Computed values

- As$_{5}$In$_{6}$Sb (space group No. 115): PBEsol single-crystal elastic constant C33 74.37 GPa, single-crystal elastic constant C44 32.81 GPa, ν$_{VRH}$ 0.298, H$_{V}$ (empirical estimate) 3.741 GPa